| crystal | space group | case | theory | result | expt. |
|---|---|---|---|---|---|
| Cu2KPSe4 | P2_13 | - | r2SCAN+rVV10 | ρ 4.46 g/cc; energy above the convex hull of competing phases 122 meV atom⁻¹; cohesive energy (E_coh) 3.31 eV per atom | - |
| LiRhAl2 | Cmcm | - | r2SCAN | ρ 5.03 g/cc; energy above the convex hull of competing phases 49 meV atom⁻¹; cohesive energy (E_coh) 4.24 eV per atom; D(EF) 0.28 per eV per atom | - |
| Sc2ZrRe5 | R-3m | - | r2SCAN | ρ 13.17 g/cc; energy above the convex hull of competing phases 46 meV atom⁻¹; cohesive energy (E_coh) 6.76 eV per atom; D(EF) 0.56 per eV per atom | - |
| Ni9Si | P-1 | - | r2SCAN | ρ 8.82 g/cc; energy above the convex hull of competing phases 28 meV atom⁻¹; cohesive energy (E_coh) 4.80 eV per atom; D(EF) 1.09 per eV per atom | - |
| La3Na3Se8TlY | R-3m | - | r2SCAN | ρ 5.06 g/cc; energy above the convex hull of competing phases 14 meV atom⁻¹; cohesive energy (E_coh) 4.50 eV per atom | - |
| Ca8Mo7O32V | P-4 | - | r2SCAN+U | ρ 4.17 g/cc; energy above the convex hull of competing phases 28 meV atom⁻¹; D(EF) 0.16 per eV per atom | - |
| Cs4S18Sc15 | R-3 | NM calculation | r2SCAN+rVV10 | ρ 3.33 g/cc; cohesive energy (E_coh) 5.30 eV per atom; D(EF) 0.502 per eV per atom | - |
| MgHf5N6 | C2/m | - | r2SCAN | ρ 12.17 g/cc; energy above the convex hull of competing phases 22 meV atom⁻¹; cohesive energy (E_coh) 7.02 eV per atom; D(EF) 0.23 per eV per atom | - |
| CsRbSiTe3 | P21/c | - | r2SCAN+rVV10 | ρ 4.11 g/cc; energy above the convex hull of competing phases 29 meV atom⁻¹; cohesive energy (E_coh) 3.12 eV per atom | - |
| Bi2CZr2 | P-3m1 | - | r2SCAN | ρ 8.75 g/cc; energy above the convex hull of competing phases 0 meV atom⁻¹; cohesive energy (E_coh) 5.36 eV per atom; D(EF) 0.33 per eV per atom | - |
| Mg5Pd4Sb4 | P-43m | - | r2SCAN | ρ 6.55 g/cc; energy above the convex hull of competing phases 46 meV atom⁻¹; cohesive energy (E_coh) 3.31 eV per atom; D(EF) 0.24 per eV per atom | - |
| ordered NiGe0.25Si1.75 | P-43m | - | r2SCAN | ρ 5.25 g/cc; energy above the convex hull of competing phases 36 meV atom⁻¹; cohesive energy (E_coh) 4.90 eV per atom; D(EF) 0.29 per eV per atom | - |
| Al2FeGa2Ni11 | P4/mmm | - | r2SCAN | ρ 8.34 g/cc; energy above the convex hull of competing phases 20 meV atom⁻¹; cohesive energy (E_coh) 4.63 eV per atom; D(EF) 0.51 per eV per atom | - |
| CdIn4S4Se4Zn | P-4 | - | r2SCAN+rVV10 | ρ 4.90 g/cc; energy above the convex hull of competing phases 31 meV atom⁻¹; cohesive energy (E_coh) 3.37 eV per atom | - |
| Er2RhSi3 | Fmmm | - | r2SCAN+rVV10 | ρ 7.77 g/cc; energy above the convex hull of competing phases 13 meV atom⁻¹; D(EF) 0.23 per eV per atom | - |
| ordered AcTe0.5Se0.5 | R-3m | - | r2SCAN+rVV10 | ρ 8.04 g/cc; energy above the convex hull of competing phases -2 meV atom⁻¹; cohesive energy (E_coh) 5.19 eV per atom; D(EF) 0.39 per eV per atom | - |
| AlH3Mo3N8OSi2 | Cm | - | r2SCAN+rVV10 | ρ 4.88 g/cc; energy above the convex hull of competing phases 41 meV atom⁻¹; cohesive energy (E_coh) 5.48 eV per atom | - |
| Ta11TcGe24 | C222 | - | PBEsol | ρ 11.26 g/cc; energy above the convex hull of competing phases 18 meV atom⁻¹; D(EF) 0.35 per eV per atom | - |
| Hg2Rh3Sc2 | I4/mmm | - | r2SCAN | ρ 10.75 g/cc; cohesive energy (E_coh) 4.21 eV per atom; D(EF) 0.325 per eV per atom | - |
| Ta3Nb3Sb2 | P4mm | - | r2SCAN | ρ 10.83 g/cc; energy above the convex hull of competing phases 149 meV atom⁻¹; cohesive energy (E_coh) 6.15 eV per atom; D(EF) 0.64 per eV per atom | - |
| bismuth monotelluride (BiTe) | R-3m | - | r2SCAN | ρ 7.78 g/cc; energy above the convex hull of competing phases 48 meV atom⁻¹; cohesive energy (E_coh) 2.46 eV per atom; D(EF) 0.37 per eV per atom | BiTe (tsumoite, P-3m1): density = 8.16 g/cm³ (measured specific gravity) |
| Br2ClSrTl | Cmcm | - | r2SCAN+rVV10 | ρ 4.89 g/cc; energy above the convex hull of competing phases 51 meV atom⁻¹; cohesive energy (E_coh) 3.67 eV per atom | - |
| CeO3Rh | Pnma | - | r2SCAN+U | ρ 7.84 g/cc; energy above the convex hull of competing phases 112 meV atom⁻¹; D(EF) 0.50 per eV per atom | - |
| 1T-cobalt ditelluride | - | - | r2SCAN+rVV10 | ρ 7.74 g/cc; energy above the convex hull of competing phases 21 meV atom⁻¹; cohesive energy (E_coh) 3.50 eV per atom; D(EF) 0.45 per eV per atom | CoTe2 (marcasite, Pnnm): density = 8 g/cm³ (from X-ray cell), cohesive energy = 3.1 eV per atom (atomization enthalpy at 298 K, emf cell) |
| Ag4As4Ca3S12Zn | R3 | - | r2SCAN | ρ 3.55 g/cc; energy above the convex hull of competing phases 50 meV atom⁻¹; cohesive energy (E_coh) 3.52 eV per atom | - |
| Au4Pd3Pt5 | Pmmm | - | r2SCAN | ρ 18.14 g/cc; energy above the convex hull of competing phases 22 meV atom⁻¹; cohesive energy (E_coh) 4.55 eV per atom; D(EF) 1.03 per eV per atom | - |
| Mo3NTe3 | R-3 | - | r2SCAN | ρ 5.98 g/cc; energy above the convex hull of competing phases 235 meV atom⁻¹; cohesive energy (E_coh) 4.21 eV per atom | - |
| Al3BC3 | R3c | - | r2SCAN | ρ 2.89 g/cc; energy above the convex hull of competing phases 87 meV atom⁻¹; cohesive energy (E_coh) 5.82 eV per atom | Al3BC3 (phase not stated): density = 2.58 g/cm³ (ceramic) |
| barium indate (Ba2In2O5) | Pbam | - | r2SCAN | ρ 6.59 g/cc; energy above the convex hull of competing phases 17 meV atom⁻¹; cohesive energy (E_coh) 4.87 eV per atom | - |
| Ir16Si9 | Fm-3m | - | PBEsol | ρ 15.42 g/cc; energy above the convex hull of competing phases 44 meV atom⁻¹; D(EF) 0.63 per eV per atom | - |
| Ba4Cs2Hf3O16Ta2 | I4/mmm | - | r2SCAN | ρ 7.83 g/cc; energy above the convex hull of competing phases 7 meV atom⁻¹; cohesive energy (E_coh) 6.67 eV per atom | - |
| Ag4Ge2HgS7 | Cc | - | r2SCAN | ρ 5.24 g/cc; energy above the convex hull of competing phases 3 meV atom⁻¹; cohesive energy (E_coh) 3.18 eV per atom | density = 5.321 g/cm³ (monoclinic, X-ray density) |